Calculated properties

Crystal  Symmetry  System  Method  Remark  Result
Ga4Al4As7Sb  Cm, #8  substitutional indium on the aluminum site (site 4 of 4), site fraction 1/8  B3LYP  -  calculated width of the largest electronic gap close to EF 1.310 eV; calculated E_gap (HOMO-LUMO) 1.310 eV
MgZrNb2O8  P2, #3  substitutional yttrium on the zirconium site, site fraction 1/4  HSE06  -  calculated width of the largest electronic gap close to EF 4.273 eV; calculated E_gap (HOMO-LUMO) 0.031 eV; total spin moment ms of the cell 1 μ_B; largest local spin magnetic moment μ_spin 0.252 μ_B
CaLaIr  Pnma  neutral Ir vacancy, 24-atom cell  r2SCAN  -  near-Fermi-level density of states (DOS, window half-width ≈ 0.4 eV) 0.690 states/eV per atom
TlAlI4  P21/c, #14  neutral vacancy on the iodine sublattice (site 1 of 4), 24 atoms per supercell  PBEsol  doubtful  calculated width of the largest electronic gap close to EF 1.242 eV
HfTiVSe6  Cm, #8  ultrathin sheet, 1-layer-thick film  HSE06+D3(BJ)  -  calculated E_gap 0.00 eV
La2Pd4InAl3  C222, #21  neutral palladium antisite on the aluminum site (4-fold site), 30 atoms per supercell  HSE06  -  near-Fermi-level density of states (DOS, window half-width ≈ 0.4 eV) 0.537 states/eV per atom
wurtsalt ZnZrN2  P3m1  (11-20) surface, 9.8 Å film  SCAN+rVV10  -  ionization energy 4.57 eV
CsNbP2O8  C2/m, #12  -  PBEsol  -  unit-cell edge length a 8.811 angstrom; cell parameter along the b axis 5.259 angstrom; lattice parameter c 8.808 angstrom
Pd2NiTe6  P-31m, #162  (10-10) surface, 11.9-Å-thick slab  r2SCAN  -  surface energy per unit area 0.59 J/m2
NiNb2S4Se2  C2/m, #12  -  PBEsol  -  near-Fermi-level density of states (DOS, window half-width ≈ 0.4 eV) 0.198 states/eV per atom
Ta7Si  I4/mmm, #139  -  AM05  -  near-Fermi-level density of states (DOS, window half-width ≈ 0.4 eV) 0.961 states/eV per atom
Cr2Pd9Sb  P4/mmm, #123  -  HSE06  -  near-Fermi-level density of states (DOS, window half-width ≈ 0.4 eV) 0.493 states/eV per atom; spin polarization around the Fermi energy 11.56 %; largest local spin magnetic moment μ_spin 3.561 μ_B
InGa7Se6S2  P3m1  -  r²SCAN+D3(BJ)  -  calculated width of the largest electronic gap close to EF 1.372 eV; calculated E_gap (HOMO-LUMO) 1.372 eV
RbAcIn2Br6  R3  Hg substituting for In (site 1 of 2), 1 in 6  PET-OMat-S (machine-learned potential)  -  ΔE_sub 1.13 eV
Pt3Ga  I4/mcm, #140  (101) surface, 11.2-Å-thick slab  PET-OMat-S (machine-learned potential)  -  surface energy per unit area 1.32 J/m2
Be2HgZnS4  Cm, #8  (010) surface, 5.5-Å-thick slab  HSEsol  -  calculated minimum direct band gap 3.114 eV
Fe13SnGe2  P4/mmm, #123  -  PBEsol  -  mean atomic volume 11.6 Å³ per atom
Na2HgF4  C2/m, #12  (010) surface, 5.1-Å-thick slab  PBEsol  -  surface energy per unit area 0.44 J/m2
Ir6Cu6Al11Ga  P1, #1  middle one of the dopant pairs  HSE06  doubtful: it includes the strain energy of another functional's geometry  pair interaction energy (negative = attractive) -0.142 eV
CoAu3Al6  P3m1, #156  neutral cobalt antisite on the gold site (next to 7 Al), 40 atoms per supercell  PBEsol  -  near-Fermi-level density of states (DOS, window half-width ≈ 0.4 eV) 0.234 states/eV per atom
Ca2ZnGa7  P-4m2  neutral Zn-on-Ga antisite (site 1 of 5), 30-atom cell, from the pure elements  LDA  doubtful: it includes the strain energy of another functional's geometry  ΔEf 0.07 eV
Pd4Ag5  C2/m, #12  substitutional indium on the palladium site (next to 8 Ag and 4 Pd), site fraction 1/16  r2SCAN  -  unit-cell edge length a 8.922 angstrom; cell parameter along the b axis 4.047 angstrom; lattice parameter c 8.505 angstrom; doped-site bond distance d_avg, averaged over the 12 nearest neighbours 2.860 angstrom; relative change in mean atomic volume 0.832 %
Sc7P3  P63mc, #186  neutral vacancy on the phosphorus sublattice, 40-atom supercell, Sc-rich conditions  WC  doubtful: it includes the strain energy of another functional's geometry  ΔEf 0.81 eV
Ca2MgCu4Si3  P-4m2, #115  substitutional bismuth on the silicon site (4-fold site), site fraction 1/12  r²SCAN+SOC  -  ΔE_sub 0.22 eV
CaPt2AlSi  P4/nmm  (100) surface, 8.3 Å film  PET-OMat-S (machine-learned potential)  -  surface energy per unit area 1.00 J/m2
InAlNSb  P3m1, #156  neutral antimony antisite on the indium site (3-fold site), 32-atom supercell, elemental reference states  PBEsol  -  ΔEf 1.32 eV
In2BiS4  Imma  -  OFR2  -  near-Fermi-level density of states (DOS, window half-width ≈ 0.4 eV) 0.261 states/eV per atom
YAu4  C2/m, #12  -  rMS-RPBEl  doubtful: it includes the strain energy of another functional's geometry  ΔHf -0.62 eV per atom
CrIr3  Pm-3m, #221  substitutional niobium on the iridium site, Nb doping level: 16.7%  LDA  -  near-Fermi-level density of states (DOS, window half-width ≈ 0.4 eV) 0.914 states/eV per atom; spin polarization around the Fermi energy 19.18 %; total spin moment ms of the cell 1.41 μ_B; largest local spin magnetic moment μ_spin 0.909 μ_B
Li4ZnN2  R-3m, #166  (11-20) surface, 3.6-Å-thick slab  HSEsol  -  ionization energy 3.62 eV
Ag2CdSiSeTe3  Cm  neutral Si vacancy, 32-atom cell, from the pure elements  mBEEF  doubtful: it includes the strain energy of another functional's geometry  ΔEf 2.77 eV
WRhNi6  I4/mmm, #139  (100) surface, 9.1-Å-thick slab  PBEsol  -  workfunction 4.95 eV